r2SCAN+rVV10 predicts that C₃H₁₀Cl₅Hg₂N (P1̄, triclinic) has an electrons per atom (filled shells, N 2p) of 2.9, a band centre from the valence band top (filled shells, N 2p) of -6.22 eV, an electrons per atom (filled shells, H 1s) of 0.6, a band centre from the valence band top (filled shells, H 1s) of -4.63 eV, an electrons per atom (filled shells, Hg 5d) of 9.9 and a band centre from the valence band top (filled shells, Hg 5d) of -5.16 eV.
r2SCAN+rVV10 predicts that Hg₅In₄Cl₄ (C2/m, monoclinic) has an electrons per atom (filled shells, Hg 5d) of 10, a band centre from the Fermi level (filled shells, Hg 5d) of -7.36 eV, an electrons per atom (filled shells, In 5s) of 1.6, a band centre from the Fermi level (filled shells, In 5s) of -4.35 eV, an electrons per atom (filled shells, In 5p) of 1.4 and an electrons per atom (filled shells, Cl 3p) of 5.4.
DFT (r2SCAN) predicts that dhcp FeH (P6₃/mmc, hexagonal) has an electrons per atom (filled shells, Fe 3d) of 6.8, a band centre from the Fermi level (filled shells, Fe 3d) of -2.93 eV, an electrons per atom (filled shells, H 1s) of 1.2 and a band centre from the Fermi level (filled shells, H 1s) of -8.12 eV.
DFT (r2SCAN) gives La₆PdAg (I4/mmm, tetragonal) an electrons per atom (filled shells, La 5d) of 2.2, a band centre from the Fermi level (filled shells, La 5d) of -1.19 eV, an electrons per atom (filled shells, La 4f) of 0.1, a band centre from the Fermi level (filled shells, La 4f) of -0.96 eV, an electrons per atom (filled shells, Pd 4d) of 9.2 and a band centre from the Fermi level (filled shells, Pd 4d) of -3.10 eV.
DFT (r2SCAN) gives Sc2Co3Sn (P63/mmc) an electrons per atom (filled shells, Sc 3d) of 1.9, a band centre from the Fermi level (filled shells, Sc 3d) of -2.07 eV, an electrons per atom (filled shells, Co 3d) of 7.8, a band centre from the Fermi level (filled shells, Co 3d) of -2.59 eV, an electrons per atom (filled shells, Sn 5s) of 1.4 and a band centre from the Fermi level (filled shells, Sn 5s) of -8.56 eV.
DFT (r2SCAN) predicts that Rb₂K₃TlF₆ (C2/m, monoclinic) has an electrons per atom (filled shells, Tl 6p) of 0.5, a band centre from the valence band top (filled shells, Tl 6p) of -2.33 eV, an electrons per atom (filled shells, F 2p) of 5.8 and a band centre from the valence band top (filled shells, F 2p) of -1.75 eV.
r2SCAN+rVV10 predicts that Ba(OH)At (Pnma, orthorhombic) has an electrons per atom (filled shells, At 6p) of 5.7 and a band centre from the valence band top (filled shells, At 6p) of -0.91 eV.
DFT (r2SCAN) predicts that SrZnAl₂ (Cmcm, orthorhombic) has an electrons per atom (filled shells, Zn 3d) of 9.9, a band centre from the Fermi level (filled shells, Zn 3d) of -8.05 eV, an electrons per atom (filled shells, Al 3p) of 2.8 and a band centre from the Fermi level (filled shells, Al 3p) of -2.87 eV.
DFT (r2SCAN) predicts that Ca₂PdP (P2₁/m, monoclinic) has an electrons per atom (filled shells, Pd 4d) of 9.6, a band centre from the Fermi level (filled shells, Pd 4d) of -3.05 eV, an electrons per atom (filled shells, P 3p) of 4.6 and a band centre from the Fermi level (filled shells, P 3p) of -2.87 eV.
r2SCAN+U gives SrVO3 (P4/mbm) an electrons per atom (filled shells, V 3d) of 3.0, a band centre from the valence band top (filled shells, V 3d) of -3.71 eV, an electrons per atom (filled shells, O 2p) of 5.1 and a band centre from the valence band top (filled shells, O 2p) of -3.58 eV.
r2SCAN+rVV10 predicts that RbReO₂F₄ (P4̄2₁m, tetragonal) has an electrons per atom (filled shells, Rb 4p) of 6.0, a band centre from the valence band top (filled shells, Rb 4p) of -7.04 eV, an electrons per atom (filled shells, Re 5d) of 3.7, a band centre from the valence band top (filled shells, Re 5d) of -4.47 eV, an electrons per atom (filled shells, O 2p) of 4.5 and a band centre from the valence band top (filled shells, O 2p) of -1.76 eV.
DFT (r2SCAN) gives Ce₃Ir₂Cu₂Si₄ (Immm, orthorhombic) an electrons per atom (filled shells, Cu 3d) of 9.6, a band centre from the Fermi level (filled shells, Cu 3d) of -3.57 eV, an electrons per atom (filled shells, Si 3p) of 2.9 and a band centre from the Fermi level (filled shells, Si 3p) of -3.19 eV.
r2SCAN+rVV10 gives Hg₃Te₂Br₂ (I2₁3, cubic) an electrons per atom (filled shells, Hg 5d) of 9.9, a band centre from the valence band top (filled shells, Hg 5d) of -5.93 eV, an electrons per atom (filled shells, Te 5s) of 1.9, a band centre from the valence band top (filled shells, Te 5s) of -10.60 eV, an electrons per atom (filled shells, Te 5p) of 4.5 and a band centre from the valence band top (filled shells, Te 5p) of -1.85 eV.
DFT (r2SCAN) gives HoRu4B4 (I41/acd) an electrons per atom (filled shells, Ho 5d) of 2.0, a band centre from the Fermi level (filled shells, Ho 5d) of -2.98 eV, an electrons per atom (filled shells, Ru 4d) of 7.2, a band centre from the Fermi level (filled shells, Ru 4d) of -2.84 eV, an electrons per atom (filled shells, B 2p) of 2.4 and a band centre from the Fermi level (filled shells, B 2p) of -4.27 eV.
DFT (r2SCAN) predicts that Ag₃InGa₂ (Pmmn, orthorhombic) has an electrons per atom (filled shells, Ga 4s) of 1.3, a band centre from the Fermi level (filled shells, Ga 4s) of -6.03 eV, an electrons per atom (filled shells, Ga 4p) of 2.2 and a band centre from the Fermi level (filled shells, Ga 4p) of -3.76 eV.
DFT (r2SCAN) gives BaYON (Pca2₁, orthorhombic) an electrons per atom (filled shells, N 2p) of 4.3 and a band centre from the valence band top (filled shells, N 2p) of -0.76 eV.
r2SCAN+U predicts that SrZnNi(PO4)2 (P-1) has an electrons per atom (filled shells, O 2p) of 5.1 and a band centre from the valence band top (filled shells, O 2p) of -2.99 eV.
DFT (r2SCAN) gives Na₂MnRh₂Se₆ (C2/m, monoclinic) an electrons per atom (filled shells, Mn 3d) of 5.3, a band centre from the valence band top (filled shells, Mn 3d) of -3.33 eV, an electrons per atom (filled shells, Rh 4d) of 7.9, a band centre from the valence band top (filled shells, Rh 4d) of -2.23 eV, an electrons per atom (filled shells, Se 4p) of 4.6 and a band centre from the valence band top (filled shells, Se 4p) of -2.91 eV.
r2SCAN+U predicts that Cs₂Ni₃PdF₁₂ (R3̄m, rhombohedral) has an electrons per atom (filled shells, F 2p) of 5.7 and a band centre from the valence band top (filled shells, F 2p) of -3.70 eV.
DFT (r2SCAN) predicts that HfFePdAl (F4̄3m, cubic) has an electrons per atom (filled shells, Al 3p) of 2.5 and a band centre from the Fermi level (filled shells, Al 3p) of -3.14 eV.
DFT (r2SCAN) gives BaBeH₄ (P4₂/nmc, tetragonal) an electrons per atom (filled shells, Ba 5p) of 6.0, a band centre from the valence band top (filled shells, Ba 5p) of -11.15 eV, an electrons per atom (filled shells, H 1s) of 1.2 and a band centre from the valence band top (filled shells, H 1s) of -1.73 eV.
DFT (r2SCAN) gives HfTi₂Bi (P4/mmm, tetragonal) an electrons per atom (filled shells, Hf 5d) of 3.2, a band centre from the Fermi level (filled shells, Hf 5d) of -1.21 eV, an electrons per atom (filled shells, Ti 3d) of 2.9, a band centre from the Fermi level (filled shells, Ti 3d) of -1.12 eV, an electrons per atom (filled shells, Bi 6s) of 1.6 and a band centre from the Fermi level (filled shells, Bi 6s) of -11.76 eV.
DFT (r2SCAN) gives Ti₁₀NiSnSb₄ (I422, tetragonal) an electrons per atom (filled shells, Sn 5p) of 3.3, a band centre from the Fermi level (filled shells, Sn 5p) of -3.21 eV, an electrons per atom (filled shells, Sb 5s) of 1.5, a band centre from the Fermi level (filled shells, Sb 5s) of -10.44 eV, an electrons per atom (filled shells, Sb 5p) of 3.8 and a band centre from the Fermi level (filled shells, Sb 5p) of -3.82 eV.
DFT (r2SCAN) gives LaSc₄Mg₅ (P4/mmm, tetragonal) an electrons per atom (filled shells, La 5d) of 2.8, a band centre from the Fermi level (filled shells, La 5d) of -1.08 eV, an electrons per atom (filled shells, La 4f) of 0.1, a band centre from the Fermi level (filled shells, La 4f) of -0.62 eV, an electrons per atom (filled shells, Sc 3d) of 2.1 and a band centre from the Fermi level (filled shells, Sc 3d) of -0.88 eV.
DFT (r2SCAN) gives Ba₂Ce₃O₈ (C2/m, monoclinic) an electrons per atom (filled shells, O 2p) of 4.8 and a band centre from the valence band top (filled shells, O 2p) of -1.06 eV.
DFT (r2SCAN) gives Li₇NpS₆ (R3, rhombohedral) an electrons per atom (filled shells, Np 6d) of 2.6, an electrons per atom (filled shells, Np 5f) of 3.9, a band centre from the valence band top (filled shells, Np 5f) of -0.96 eV, an electrons per atom (filled shells, S 3p) of 5.0 and a band centre from the valence band top (filled shells, S 3p) of -1.73 eV.
DFT (r2SCAN) predicts that BaYAgO₃ (P2₁/m, monoclinic) has an electrons per atom (filled shells, Ag 4d) of 9.7, a band centre from the valence band top (filled shells, Ag 4d) of -2.72 eV, an electrons per atom (filled shells, Ba 5p) of 5.8, a band centre from the valence band top (filled shells, Ba 5p) of -11.02 eV, an electrons per atom (filled shells, Y 4d) of 1.2 and a band centre from the valence band top (filled shells, Y 4d) of -2.21 eV.
DFT (r2SCAN) gives Zn₇Sb₂O₁₂ (C2/c, monoclinic) an electrons per atom (filled shells, Zn 3d) of 9.9, a band centre from the valence band top (filled shells, Zn 3d) of -4.73 eV, an electrons per atom (filled shells, Sb 5s) of 0.7, a band centre from the valence band top (filled shells, Sb 5s) of -8.97 eV, an electrons per atom (filled shells, Sb 5p) of 1.1 and a band centre from the valence band top (filled shells, Sb 5p) of -5.68 eV.
DFT (r2SCAN) gives La₂Pd₄InSn (P3̄m1, trigonal) an electrons per atom (filled shells, La 5d) of 2.0, a band centre from the Fermi level (filled shells, La 5d) of -2.49 eV, an electrons per atom (filled shells, La 4f) of 0.2, a band centre from the Fermi level (filled shells, La 4f) of -2.32 eV, an electrons per atom (filled shells, Pd 4d) of 9.3 and a band centre from the Fermi level (filled shells, Pd 4d) of -3.16 eV.
r2SCAN+rVV10 predicts that KLi₂BiCl₆ (R3̄, rhombohedral) has an electrons per atom (filled shells, K 3p) of 6.0, a band centre from the valence band top (filled shells, K 3p) of -11.66 eV, an electrons per atom (filled shells, Bi 6s) of 2.0, a band centre from the valence band top (filled shells, Bi 6s) of -8.61 eV, an electrons per atom (filled shells, Bi 6p) of 1.8 and an electrons per atom (filled shells, Cl 3p) of 5.6.
r2SCAN+rVV10 predicts that Tl₃InGa₂I₆ (C2/m, monoclinic) has an electrons per atom (filled shells, Ga 4s) of 2.0, a band centre from the valence band top (filled shells, Ga 4s) of -3.90 eV, an electrons per atom (filled shells, Ga 4p) of 1.0, an electrons per atom (filled shells, I 5p) of 5.2 and a band centre from the valence band top (filled shells, I 5p) of -2.45 eV.
r2SCAN+U gives Sr₃CuSb₂O₉ (C2/m, monoclinic) an electrons per atom (filled shells, Cu 3d) of 9.1, a band centre from the valence band top (filled shells, Cu 3d) of -3.50 eV, an electrons per atom (filled shells, Sb 5s) of 0.6, a band centre from the valence band top (filled shells, Sb 5s) of -8.61 eV, an electrons per atom (filled shells, Sb 5p) of 1.1 and a band centre from the valence band top (filled shells, Sb 5p) of -5.21 eV.